Simulation summary

Si–N bond cleavage by aqueous H$_2$PO$_4$⁻ in the silicon nitride cluster model Si(NHSiH$_3$)F$_2$-NHSiH$_3$, 3 additional explicit H₂O, etchant at 1 mol L⁻¹, alternative pathway (associative) rather than the lowest found | r2SCAN-D4/SMD//B3LYP-D4 (remark: this method missed its lab check; ωB97M-V's Si-N barriers are far below those from measured etch rates) | Gibbs energy barrier at 25 °C (largest rise from the reactants or any minimum reached first) 37.7 kJ/mol
aqueous oxidation of the Si-P bond of SiH2(OH)-PH2 (a cluster model of phosphorus-doped silicon) by H2SO5, 3 additional explicit water molecules, 1 M preassociated etchant, stepwise oxidation | ωB97M-V/SMD//B3LYP-D4 (remark: this method missed its lab check; B3LYP-D4 and ωB97M-V disagree, so the saddle may be misplaced) | Gibbs energy barrier at 25 °C (largest rise from the reactants or any minimum reached first) 88.7 kJ/mol | log10 of the Eyring rate per bond in s⁻¹ (25 °C, 1 mol/L of preassociated etchant) -2.8
the aqueous cleavage of the Ge-O bond of Ge(OH)3-OSiH3 (a cluster model of SiGe's oxide) by H3PO4, 2 further explicit waters, etchant at 1 mol/L, a second alternative to the lowest path found, associative path | r2SCAN-D4/SMD//B3LYP-D4 (remark: this method missed its lab check) | Gibbs energy barrier at 25 °C (largest rise from the reactants or any minimum reached first) 35.6 kJ/mol
oxidation of the Si-C linkage of Si(OH)F$_2$-CH$_2$SiH$_3$ (a SiC or SiCO cluster model) by H$_2$O$_2$ and F⁻ anion in aqueous solution, 3 additional explicit water molecules, 1 M preassociated etchant, stepwise oxidation | ωB97M-V/C-PCM//B3LYP-D4 (remark: this method missed its lab check; probably too high, as this functional overestimates saddles with a long O-O bond) | Gibbs energy barrier at 25 °C (largest rise from the reactants or any minimum reached first) 128.8 kJ/mol | log10 of the Eyring rate per bond in s⁻¹ (25 °C, 1 mol/L of preassociated etchant) -9.8
aqueous Ge-Si scission with HF$_2$⁻ as the etching species (GeH$_2$(SiH$_3$)-SiH$_3$ cluster for SiGe), 4 more waters included explicitly, 1 mol dm⁻³ etchant, proceeds directly with no adduct | LC-ωPBE-D3(BJ)/SMD//B3LYP-D4 (remark: this method missed its lab check; ωB97M-V's barriers for Ge and SiGe are far above those from measured etch rates) | Gibbs energy barrier at 25 °C (largest rise from the reactants or any minimum reached first) 166.6 kJ/mol | log10 of the Eyring rate per bond in s⁻¹ (25 °C, 1 mol/L of etchant) -16.4
oxidation of the Si–Ge bond in Si(GeH$_3$)$_2$(OH)-GeH$_3$ (a cluster model of SiGe) by aqueous H$_2$O$_2$ in the presence of HCl, 3 additional explicit water molecules, 1 M preassociated etchant, stepwise oxidation | LC-ωPBE-D3(BJ)/SMD//B3LYP-D4 (remark: this method missed its lab check; a structure keeps a stray imaginary mode; ωB97M-V's barriers for Ge and SiGe are far above those from measured etch rates) | Gibbs energy barrier at 25 °C (largest rise from the reactants or any minimum reached first) 122.8 kJ/mol | log10 of the Eyring rate per bond in s⁻¹ (25 °C, 1 mol/L of preassociated etchant) -8.7
aqueous cleavage of the Si-O bond of SiF-O at a corner of the prism Si6O9, on the edge between its two triangles, whose other corners bear H (a cluster model of SiO2) by HF with H3O⁺, 3 additional explicit water molecules, 1 M preassociated etchant, alternative associative pathway, not the lowest path found | PBE0-D3(BJ)/SMD//B3LYP-D4 (remark: this method missed its lab check) | Gibbs energy barrier at 25 °C (largest rise from the reactants or any minimum reached first) 67.4 kJ/mol
Ge-Ge bond-breaking attack of HF$_2$⁻(aq) on the GeH$_2$(GeH$_3$)-GeH$_3$ cluster model of germanium, 1 extra explicit H2O, 1 M etchant, direct path, no adduct | r2SCAN-D4/SMD//B3LYP-D4 (remark: this method missed its lab check; a lower path may exist; with so few waters the barrier may be far off; ωB97M-V's barriers for Ge and SiGe are far above those from measured etch rates) | Gibbs energy barrier at 25 °C (largest rise from the reactants or any minimum reached first) 143.8 kJ/mol | log10 of the Eyring rate per bond in s⁻¹ (25 °C, 1 mol/L of etchant) -12.4
aqueous-phase Si-C bond scission by acidic hydrolysis (H$_3$O⁺) in the Si(OH)$_3$-CH$_2$Si(OH)$_3$ cluster model of SiC or SiCO, extra explicit H2O: 3, etchant: 1 mol/L, mechanism: dissociative | ωB97M-V/SMD//B3LYP-D4 (remark: this method missed its lab check; probably too high, as the hydronium must stay beside the bond) | Gibbs energy barrier at 25 °C (largest rise from the reactants or any minimum reached first) 164.2 kJ/mol | log10 of the Eyring rate per bond in s⁻¹ (25 °C, 1 mol/L of etchant) -16.0 | log10 of the second-order Eyring rate constant per bond in L mol⁻¹ s⁻¹ (25 °C, dilute limit) -16.0
Si-O bond breaking by aqueous HF/H$_3$PO$_4$ etchant in the Si(CH$_3$)(OH)$_2$-OSi(OH)$_3$ cluster model of low-k carbon-doped oxide, 1 M pre-complexed etchant, +3 explicit H2O, associative route | ωB97M-V/C-PCM//B3LYP-D4 (remark: this method missed its lab check) | Gibbs energy barrier at 25 °C (largest rise from the reactants or any minimum reached first) 72.6 kJ/mol | log10 of the Eyring rate per bond in s⁻¹ (25 °C, 1 mol/L of preassociated etchant) 0.1
the aqueous cleavage of the Ge-O bond of Ge(GeH3)(OH)2-OGeH3 (a cluster model of germanium's native oxide) by H2O2 (keeping its O-O bond), 3 further explicit waters, etchant at 1 mol/L, an alternative to the lowest path found, associative path | r2SCAN-D4/SMD//B3LYP-D4 (remark: this method missed its lab check) | Gibbs energy barrier at 25 °C (largest rise from the reactants or any minimum reached first) 62.8 kJ/mol
B–O bond scission via acidic hydrolysis with H$_3$O⁺(aq) in the B(OH)$_2$–OSi(OH)$_3$ cluster model of borosilicate glass, 4 additional explicit H₂O, etchant at 1 mol L⁻¹, alternative pathway (associative) rather than the lowest found | ωB97M-V/SMD//B3LYP-D4 (remark: this method missed its lab check; probably too high, as the hydronium must stay beside the bond) | Gibbs energy barrier at 25 °C (largest rise from the reactants or any minimum reached first) 69.0 kJ/mol
cleavage of the Si-H bond of Si(OSiH$_3$)(SiH$_3$)$_2$-H by H2O with H$_3$PO$_4$ assistance in water (model of the native oxide of Si), 3 additional explicit H₂O, etchant at 1 mol L⁻¹, associative reaction path | ωB97M-V/C-PCM//B3LYP-D4 (remark: this method missed its lab check) | Gibbs energy barrier at 25 °C (largest rise from the reactants or any minimum reached first) 115.3 kJ/mol | log10 of the Eyring rate per bond in s⁻¹ (25 °C, 1 mol/L of etchant) -7.4
aqueous cleavage of the Ge-O bond in Ge(GeH$_3$)(OH)$_2$-OGeH$_3$ (cluster model of germanium's native oxide) by H$_3$PO$_4$, 3 additional explicit H₂O, etchant at 1 mol L⁻¹, associative reaction path | LC-ωPBE-D3(BJ)/SMD//B3LYP-D4 (remark: this method missed its lab check) | Gibbs energy barrier at 25 °C (largest rise from the reactants or any minimum reached first) 46.7 kJ/mol | log10 of the Eyring rate per bond in s⁻¹ (25 °C, 1 mol/L of etchant) 4.6
In-O bond breaking by HF(aq) plus H$_3$O⁺(aq) in In$_2$O$_3$ modeled as an InCl$_2$(H$_2$O)-OIn(OH)$_2$(H$_2$O) cluster, pathway via initial coordination of the entering group to the metal, an alternative to the lowest one located, 3 additional explicit waters, preassembled etchant at 1 mol/L | r2SCAN-D4/SMD//B3LYP-D4 (remark: this method missed its lab check; rough, as a constrained structure stands in for a saddle; a structure keeps a stray imaginary mode; the metal has fewer neighbors than in many solids, so may react far more easily than its film; the metal may hold too few waters; ωB97M-V's barriers on metals are below measured ones; forms with a further bridge, which can be much lower, were left out) | Gibbs energy barrier at 25 °C (largest rise from the reactants or any minimum reached first) 51.0 kJ/mol
H$_3$O⁺-assisted hydrolysis of Ge(SiH$_3$)$_2$(OH)–SiH$_3$ (a cluster mimicking SiGe) at the Ge–Si bond in water, 3 more waters included explicitly, 1 mol dm⁻³ etchant, proceeds directly with no adduct | PBE0-D3(BJ)/SMD//B3LYP-D4 (remark: this method missed its lab check; probably too high, as the hydronium must stay beside the bond; ωB97M-V's barriers for Ge and SiGe are far above those from measured etch rates) | Gibbs energy barrier at 25 °C (largest rise from the reactants or any minimum reached first) 176.8 kJ/mol | log10 of the Eyring rate per bond in s⁻¹ (25 °C, 1 mol/L of etchant) -18.2
aqueous cleavage of the Si-O bond of Si(OH)3-OPO(OH)2 (a cluster model of phosphosilicate glass) by HF with HCl, 1 M pre-complexed etchant, +3 explicit H2O, associative route | r2SCAN-D4/SMD//B3LYP-D4 (remark: this method missed its lab check) | Gibbs energy barrier at 25 °C (largest rise from the reactants or any minimum reached first) 39.1 kJ/mol | log10 of the Eyring rate per bond in s⁻¹ (25 °C, 1 mol/L of preassociated etchant) 5.9
the aqueous oxidation of the Si-Ge bond of SiH2(GeH3)-GeH3 (a cluster model of SiGe) by H2O2, 6 further explicit waters, etchant at 1 mol/L, an alternative to the lowest path found, one-step oxidation | PBE0-D3(BJ)/SMD//B3LYP-D4 (remark: this method missed its lab check; a structure keeps a stray imaginary mode; ωB97M-V's barriers for Ge and SiGe are far above those from measured etch rates) | Gibbs energy barrier at 25 °C (largest rise from the reactants or any minimum reached first) 117.2 kJ/mol
Ge–H bond of GeH$_2$(GeH$_3$)–H, a germanium cluster model, cleaved by OH⁻ with N(CH$_3$)$_4$⁺ in water, 1 mol dm⁻³ preassociated etchant, 3 further water molecules treated explicitly, direct adduct-free route, not the lowest-lying one located | PBE0-D3(BJ)/SMD//B3LYP-D4 (remark: this method missed its lab check; ωB97M-V's barriers for Ge and SiGe are far above those from measured etch rates) | Gibbs energy barrier at 25 °C (largest rise from the reactants or any minimum reached first) 119.9 kJ/mol
HO$_2$⁻ oxidation of the Si-Si bond in Si(OH)$_3$-Si(SiH$_3$)(GeH$_3$)$_2$, a cluster model of SiGe, in water, 3 additional explicit water molecules, 1 M etchant, stepwise oxidation | PBE0-D3(BJ)/SMD//B3LYP-D4 (remark: this method missed its lab check) | Gibbs energy barrier at 25 °C (largest rise from the reactants or any minimum reached first) 45.6 kJ/mol | log10 of the Eyring rate per bond in s⁻¹ (25 °C, 1 mol/L of etchant) 4.8
the aqueous oxidation of the Si-H bond of Si(SiH3)3-H (a cluster model of silicon) by HO2⁻, 2 further explicit waters, etchant at 1 mol/L, multistep oxidation | LC-ωPBE-D3(BJ)/SMD//B3LYP-D4 (remark: this method missed its lab check) | Gibbs energy barrier at 25 °C (largest rise from the reactants or any minimum reached first) 127.2 kJ/mol | log10 of the Eyring rate per bond in s⁻¹ (25 °C, 1 mol/L of etchant) -9.5
hydrolytic Hf–N bond scission by H2O in aqueous solution (oxidised hafnium nitride surface modelled as a HfF$_3$-NHHf(OH)$_3$ cluster), model with 3 extra explicit waters, bond hydrolysis in pure water | ωB97M-V/C-PCM//B3LYP-D4 (remark: this method missed its lab check; the metal has fewer neighbors than in many solids, so may react far more easily than its film; the metal may hold too few waters; ωB97M-V's barriers on metals are below measured ones; forms with a further bridge, which can be much lower, were left out) | Gibbs energy barrier at 25 °C (largest rise from the reactants or any minimum reached first) 72.5 kJ/mol | log10 of the Eyring rate per bond in s⁻¹ (25 °C, in pure water) 0.1
NH$_3$-assisted hydrolysis of the Si–H bond in SiH$_3$-H in aqueous solution, 3 additional explicit H₂O, etchant at 1 mol L⁻¹, associative reaction path | LC-ωPBE-D3(BJ)/SMD//B3LYP-D4 (remark: this method missed its lab check; rough, as its top isn't a saddle) | Gibbs energy barrier at 25 °C (largest rise from the reactants or any minimum reached first) 94.3 kJ/mol | log10 of the Eyring rate per bond in s⁻¹ (25 °C, 1 mol/L of etchant) -3.7
NH$_2$O⁻-mediated aqueous scission of the edge Si-H bond of Si(OH)-H in a 10-atom silicon cage capped with H in (100)-face fashion, 3 additional explicit H₂O, etchant at 1 mol L⁻¹, associative reaction path | r2SCAN-D4/SMD//B3LYP-D4 (remark: this method missed its lab check) | Gibbs energy barrier at 25 °C (largest rise from the reactants or any minimum reached first) 47.7 kJ/mol | log10 of the Eyring rate per bond in s⁻¹ (25 °C, 1 mol/L of etchant) 4.4
H$_3$O⁺-assisted hydrolysis of GeH$_2$(OH)–SiH$_3$ (a cluster mimicking SiGe) at the Ge–Si bond in water, 3 more waters included explicitly, 1 mol dm⁻³ etchant, proceeds directly with no adduct | ωB97M-V/SMD//B3LYP-D4 (remark: this method missed its lab check; probably too high, as the hydronium must stay beside the bond; ωB97M-V's barriers for Ge and SiGe are far above those from measured etch rates) | Gibbs energy barrier at 25 °C (largest rise from the reactants or any minimum reached first) 200.6 kJ/mol | log10 of the Eyring rate per bond in s⁻¹ (25 °C, 1 mol/L of etchant) -22.4 | log10 of the second-order Eyring rate constant per bond in L mol⁻¹ s⁻¹ (25 °C, dilute limit) -22.4
the aqueous cleavage of the Hf-O bond of Hf(OH)3-OY(OH)2(H2O) (a cluster model of doped or mixed HfO2) by H2O2 (keeping its O-O bond), 3 further explicit waters, etchant at 1 mol/L, a path on which the metal first binds the new group | LC-ωPBE-D3(BJ)/SMD//B3LYP-D4 (remark: this method missed its lab check; the metal has fewer neighbors than in many solids, so may react far more easily than its film; the metal may hold too few waters; ωB97M-V's barriers on metals are below measured ones; forms with a further bridge, which can be much lower, were left out) | Gibbs energy barrier at 25 °C (largest rise from the reactants or any minimum reached first) 61.0 kJ/mol | log10 of the Eyring rate per bond in s⁻¹ (25 °C, 1 mol/L of etchant) 2.1
aqueous Si-O scission with F⁻ as the etching species (Si(OH)$_2$F-OSi(OH)$_3$ cluster for SiO$_2$), no explicit water beyond the model, etchant concentration 1 mol·L⁻¹, associative mechanism | PBE0-D3(BJ)/SMD//B3LYP-D4 (remark: this method missed its lab check; with so few waters the barrier may be far off) | Gibbs energy barrier at 25 °C (largest rise from the reactants or any minimum reached first) 64.8 kJ/mol | log10 of the Eyring rate per bond in s⁻¹ (25 °C, 1 mol/L of etchant) 1.4
HF$_2$⁻-induced splitting of the Si–Si linkage in SiF$_3$-SiH$_3$ (a molecular model of silicon) in water with NH$_4$⁺ present, 3 additional explicit water molecules, 1 M preassociated etchant, alternative associative pathway, not the lowest path found | PBE0-D3(BJ)/SMD//B3LYP-D4 (remark: this method missed its lab check) | Gibbs energy barrier at 25 °C (largest rise from the reactants or any minimum reached first) 68.9 kJ/mol
cleavage of the Si–O bond of Si(CH$_3$)$_2$(OH)–OSiH$_3$, a molecular model of a low-κ organosilicate dielectric, by a pair of HF molecules in water, 1 mol dm⁻³ preassociated etchant, 3 further water molecules treated explicitly, direct adduct-free route, not the lowest-lying one located | PBE0-D3(BJ)/SMD//B3LYP-D4 (remark: this method missed its lab check) | Gibbs energy barrier at 25 °C (largest rise from the reactants or any minimum reached first) 82.6 kJ/mol
Ge-Si bond breaking by HF(aq) plus H$_3$O⁺(aq) in SiGe modeled as a GeH(OH)$_2$-SiH$_3$ cluster, 1 M pre-complexed etchant, +3 explicit H2O, associative route | LC-ωPBE-D3(BJ)/SMD//B3LYP-D4 (remark: this method missed its lab check; ωB97M-V's barriers for Ge and SiGe are far above those from measured etch rates) | Gibbs energy barrier at 25 °C (largest rise from the reactants or any minimum reached first, even off the path) 184.9 kJ/mol | log10 of the Eyring rate per bond in s⁻¹ (25 °C, 1 mol/L of preassociated etchant) -19.6
breaking of the Ti-O bond in a cluster model of TiO$_2$, Ti(OH)$_2$F-OTi(OH)$_3$, on reaction with HCl in the aqueous phase, with 3 extra waters treated explicitly, 1 mol L⁻¹ preassembled etchant, metal first coordinates the incoming group | ωB97M-V/C-PCM//B3LYP-D4 (remark: this method missed its lab check; a lower path may exist; the metal has fewer neighbors than in many solids, so may react far more easily than its film; the metal may hold too few waters; ωB97M-V's barriers on metals are below measured ones; forms with a further bridge, which can be much lower, were left out) | Gibbs energy barrier at 25 °C (largest rise from the reactants or any minimum reached first) 58.0 kJ/mol | log10 of the Eyring rate per bond in s⁻¹ (25 °C, 1 mol/L of preassociated etchant) 2.6
HF$_2$⁻-induced splitting of the Si–Si linkage in SiHF$_2$-SiH$_3$ (a molecular model of silicon) in water with NH$_4$⁺ present, 1 M pre-complexed etchant, +3 explicit H2O, associative route | DLPNO-CCSD(T)/CBS//B3LYP-D4 plus ωB97M-V/SMD solvation (remark: this method missed its lab check) | Gibbs energy barrier at 25 °C (largest rise from the reactants or any minimum reached first) 75.0 kJ/mol | log10 of the Eyring rate per bond in s⁻¹ (25 °C, 1 mol/L of preassociated etchant) -0.4